First-principles data

rev-vdW-DF2//r2SCAN+rVV10 gives the reaction Cu* + HBr(g) + PMe3(g) → CuBr(PMe3)(g) + 0.5 H2(g) at the added Cu atom (originally bonded to 3 Cu) on Cu(111) with a single adatom (A = 1.37 nm² per surface cell) (remark: not checked against measurements) an energy of the overall reaction per atom removed of -1.29 eV.
harmonic transition-state theory on RPBE//rev-vdW-DF2 gives F loss from TiF2* to give TiF* and F* on Si-terminated C49-TiSi2(021) (a axis shortest, b axis longest) (remark: the surface itself rearranges) a log10(kf/s⁻¹) at 200 °C of 9.3, a log10(kf/s⁻¹) at 300 °C of 10.0 and a log10(kf/s⁻¹) at 400 °C of 10.5.
HSE06 on r2SCAN geometries gives an In atom (bonded to 6 O at 2.10 to 2.26 Å) in amorphous InGaZnO4 (cooled at 270 K/ps) (defect-free, quenched sample 7) (remark: such values missed their lab check, which had only other elements; a learned potential made the glass) a ¹¹⁵In quadrupolar coupling constant C_Q of 206 MHz.
HSE06 on r2SCAN geometries predicts that an amorphous oxide with a metal composition of In:Ga:Zn = 1:3:2 (undefected) (remark: such values missed their lab check; a learned potential made the glass) has a mean absolute ¹⁷O quadrupolar coupling constant C_Q averaged over 6 quenched samples of 4.38 MHz, a lowest per-sample mean magnitude of the ¹⁷O nuclear quadrupole coupling constant C_Q across 6 quenched samples of 4.05 MHz, a ¹⁷O ⟨abs(C_Q)⟩ (max over 6 quenched cells) of 4.60 MHz, a scatter (1σ) of the mean size of the quadrupole coupling C_Q of ¹⁷O (over 6 quenched samples) of 0.18 MHz, a mean size of the quadrupole coupling C_Q of ⁶⁷Zn (mean over 6 quenched samples) of 22.4 MHz and a mean size of the quadrupole coupling C_Q of ⁶⁷Zn (lowest of 6 quenched samples) of 20.6 MHz.